compound	symmetry	system	functional	summed spin population Σρ(Co) [electrons]	summed spin population Σρ(Mg) [electrons]	summed spin population Σρ(O) [electrons]
MgO	Fm-3m	Co on Mg's site, charge +2, spin 1/2, about D3d symmetry	r2SCAN on HSE06 geometries	0.96	0.01	0.03